Computed values

cubic Fe2La2O7 (space group Fd-3m) by r2SCAN+U => real part of the dielectric constant at a wavelength of 633 nm 4.3, Im(ε) at 633 nm 2.1